{"formula": "the aqueous cleavage of the Zr-O bond of Zr(OH)3-OZr(OH)3 (a cluster model of ZrO2) by oxalic acid", "case": "3 further explicit waters, etchant at 1 mol/L, a path on which the metal first binds the new group", "xc": "ωB97M-V/C-PCM//B3LYP-D4", "remark": "this method missed its lab check; the metal has fewer neighbors than in many solids, so may react far more easily than its film; the metal may hold too few waters; ωB97M-V's barriers on metals are below measured ones; forms with a further bridge, which can be much lower, were left out", "ΔG‡ at 25 °C (maximum rise in G from the reactants or any prior on- or off-path minimum) [kJ/mol]": 60.1, "log₁₀(k_TST/s⁻¹) per bond (25 °C, [etchant] = 1 M)": 2.3}
{"formula": "rupture of the Si-O bond in Si(OH)3-OC(O)CH3, a deposited SiO2 cluster model, by OH⁻ (aq)", "case": "explicit solvation by 3 further H2O, 1 mol dm⁻³ etchant, associative mechanism as an alternative to the lowest route found", "xc": "r2SCAN-D4/SMD//B3LYP-D4", "remark": "this method missed its lab check", "Gibbs free energy of activation ΔG‡ at 25 °C for the greatest climb from the reactants or any previously reached minimum [kJ/mol]": 52.7}
{"formula": "the aqueous cleavage of the Ge-O bond of Ge(OH)3-OGe(OH)3 (a cluster model of GeO2) by water", "case": "no further explicit waters, etchant at 1 mol/L, direct path with no adduct", "xc": "ωB97M-V/C-PCM//B3LYP-D4", "remark": "this method missed its lab check", "Gibbs free energy of activation ΔG‡ at 25 °C for the greatest climb from the reactants or any previously reached minimum [kJ/mol]": 102.4, "log10 of the pseudo-first-order Eyring rate constant per bond in s⁻¹ at 25 °C in pure water": -5.1}
{"formula": "Ge(SiH3)(OH)2–SiH3 + H2O (aqueous Ge–Si cleavage, SiGe cluster model)", "case": "4 additional explicit water molecules, pure water, associative mechanism", "xc": "ωB97M-V/C-PCM//B3LYP-D4", "remark": "this method missed its lab check; ωB97M-V's barriers for Ge and SiGe are far above those from measured etch rates", "Gibbs free energy of activation ΔG‡ at 25 °C for the greatest climb from the reactants or any previously reached minimum [kJ/mol]": 162.9, "log10 of the pseudo-first-order Eyring rate constant per bond in s⁻¹ at 25 °C in pure water": -15.8}
{"formula": "Si-H bond oxidation by H2SO5 in aqueous solution (Si cluster model Si(SiH3)2(OH)-H)", "case": "+3 explicit H2O, [etchant] = 1 mol/L, preassociated, alternative to the lowest path, single-step oxidation", "xc": "ωB97M-V/C-PCM//B3LYP-D4", "remark": "this method missed its lab check; probably too high, as this functional overestimates saddles with a long O-O bond", "Gibbs free energy of activation ΔG‡ at 25 °C for the greatest climb from the reactants or any previously reached minimum [kJ/mol]": 133.0}
{"formula": "the aqueous cleavage of the Si-N bond of SiF3-N(SiH3)2 (a cluster model of silicon nitride) by water", "case": "1 further explicit water, in pure water, associative path", "xc": "ωB97M-V/C-PCM//B3LYP-D4", "remark": "this method missed its lab check; ωB97M-V's Si-N barriers are far below those from measured etch rates", "Gibbs free energy of activation ΔG‡ at 25 °C for the greatest climb from the reactants or any previously reached minimum [kJ/mol]": 73.1, "log10 of the pseudo-first-order Eyring rate constant per bond in s⁻¹ at 25 °C in pure water": 0.0}
{"formula": "aqueous oxidation of the Si-H bond of Si(CH3)3-H (a cluster model of hydrogen-rich SiC or SiCO) by HO2⁻", "case": "alternative to the lowest reaction path found, via single-step oxidation, 3 extra explicit waters, c(etchant) = 1 mol/L", "xc": "r2SCAN-D4/SMD//B3LYP-D4", "remark": "this method missed its lab check", "Gibbs free energy of activation ΔG‡ at 25 °C for the greatest climb from the reactants or any previously reached minimum [kJ/mol]": 73.7}
{"formula": "aqueous-phase Ge–Si bond scission by HF + H3O⁺ in the SiGe model cluster GeH(OH)2-SiH3", "case": "3 more waters included explicitly, 1 mol dm⁻³ etchant with its components already associated, proceeds associatively", "xc": "LC-ωPBE-D3(BJ)/SMD//B3LYP-D4", "remark": "this method missed its lab check; ωB97M-V's barriers for Ge and SiGe are far above those from measured etch rates", "ΔG‡ at 25 °C (maximum rise in G from the reactants or any prior on- or off-path minimum) [kJ/mol]": 184.9, "log10 of the reaction rate per bond in 1/s from the Eyring equation at 25 °C with the preassociated etchant complex at 1 M": -19.6}
{"formula": "wet-etch step in which aqueous H2O2 breaks the In-O bond of the In2O3 cluster model InF2(H2O)-OIn(OH)2(H2O) while keeping its own O-O bond", "case": "3 additional explicit water molecules, 1 M etchant, pathway in which the metal first binds the incoming group", "xc": "ωB97M-V/C-PCM//B3LYP-D4", "remark": "this method missed its lab check; a structure keeps a stray imaginary mode; the metal has fewer neighbors than in many solids, so may react far more easily than its film; the metal may hold too few waters; ωB97M-V's barriers on metals are below measured ones; forms with a further bridge, which can be much lower, were left out", "Gibbs free energy of activation ΔG‡ at 25 °C for the greatest climb from the reactants or any previously reached minimum [kJ/mol]": 38.5, "log₁₀(k_TST/s⁻¹) per bond (25 °C, [etchant] = 1 M)": 6.1}
{"formula": "the aqueous cleavage of the Si-N bond of SiF2-NH in the ring SiF2NH(SiH2NH) (a cluster model of silicon nitride) by H3PO4", "case": "3 further explicit waters, etchant at 1 mol/L, associative path", "xc": "ωB97M-V/C-PCM//B3LYP-D4", "remark": "this method missed its lab check; ωB97M-V's Si-N barriers are far below those from measured etch rates", "Gibbs free energy of activation ΔG‡ at 25 °C for the greatest climb from the reactants or any previously reached minimum [kJ/mol]": 40.0, "log₁₀(k_TST/s⁻¹) per bond (25 °C, [etchant] = 1 M)": 5.8}
{"formula": "breaking of the W-O bond in a cluster model of WO3, WO2(OH)-OWO2OH, on reaction with F⁻ in the aqueous phase", "case": "3 additional explicit water molecules, 1 M etchant, pathway in which the metal first binds the incoming group", "xc": "LC-ωPBE-D3(BJ)/SMD//B3LYP-D4", "remark": "this method missed its lab check; rough, as its top isn't a saddle; the metal has fewer neighbors than in many solids, so may react far more easily than its film; the metal may hold too few waters; ωB97M-V's barriers on metals are below measured ones; forms with a further bridge, which can be much lower, were left out", "Gibbs free energy of activation ΔG‡ at 25 °C for the greatest climb from the reactants or any previously reached minimum [kJ/mol]": 33.4, "log₁₀(k_TST/s⁻¹) per bond (25 °C, [etchant] = 1 M)": 6.9}
{"formula": "the aqueous cleavage of the Sn-N bond of SnF3-NHSn(OH)3 (a cluster model of the oxidised surface of a nitride of Sn) by HF2⁻", "case": "3 further explicit waters, etchant at 1 mol/L, an alternative to the lowest path found, a path on which the metal first binds the new group", "xc": "LC-ωPBE-D3(BJ)/SMD//B3LYP-D4", "remark": "this method missed its lab check; the metal has fewer neighbors than in many solids, so may react far more easily than its film; the metal may hold too few waters; ωB97M-V's barriers on metals are below measured ones; forms with a further bridge, which can be much lower, were left out", "Gibbs free energy of activation ΔG‡ at 25 °C for the greatest climb from the reactants or any previously reached minimum [kJ/mol]": 126.9}
{"formula": "aqueous cleavage of the Si-As bond of SiF3-AsH2 (a cluster model of arsenic-doped silicon) by HF", "case": "1 M etchant, 3 more waters treated explicitly, associative channel", "xc": "r2SCAN-D4/SMD//B3LYP-D4", "remark": "this method missed its lab check", "Gibbs free energy of activation ΔG‡ at 25 °C for the greatest climb from the reactants or any previously reached minimum [kJ/mol]": 40.5, "log₁₀(k_TST/s⁻¹) per bond (25 °C, [etchant] = 1 M)": 5.7}
{"formula": "Si–N bond cleavage by aqueous H2F3⁻ in the silicon nitride cluster model Si(NHSiH3)(NH2)2-NH2", "case": "explicit solvation by 3 further H2O, 1 mol dm⁻³ etchant, associative mechanism as an alternative to the lowest route found", "xc": "PBE0-D3(BJ)/SMD//B3LYP-D4", "remark": "this method missed its lab check; ωB97M-V's Si-N barriers are far below those from measured etch rates", "Gibbs free energy of activation ΔG‡ at 25 °C for the greatest climb from the reactants or any previously reached minimum [kJ/mol]": 30.7}
{"formula": "oxidation of GeH3-H at the Ge-H bond by aqueous H2O2 in the presence of HF", "case": "+3 explicit H2O, [preassociated etchant] = 1 M, one-step oxidation", "xc": "LC-ωPBE-D3(BJ)/SMD//B3LYP-D4", "remark": "this method missed its lab check; B3LYP-D4 and ωB97M-V disagree, so the saddle may be misplaced; ωB97M-V's barriers for Ge and SiGe are far above those from measured etch rates", "Gibbs free energy of activation ΔG‡ at 25 °C for the greatest climb from the reactants or any previously reached minimum [kJ/mol]": 173.7, "log10 of the reaction rate per bond in 1/s from the Eyring equation at 25 °C with the preassociated etchant complex at 1 M": -17.6}
{"formula": "the aqueous cleavage of the Si-O bond of Si(OH)F2-OSiH3 (a cluster model of SiO2) by acid hydrolysis with H3O⁺", "case": "2 further explicit waters, etchant at 1 mol/L, associative path", "xc": "ωB97M-V/SMD//B3LYP-D4", "remark": "this method missed its lab check; probably too high, as the hydronium must stay beside the bond", "Gibbs free energy of activation ΔG‡ at 25 °C for the greatest climb from the reactants or any previously reached minimum [kJ/mol]": 76.6, "log₁₀(k_TST/s⁻¹) per bond (25 °C, [etchant] = 1 M)": -0.6, "dilute-limit log k at 25 °C (k = second-order Eyring rate constant per bond in M⁻¹ s⁻¹)": -0.6}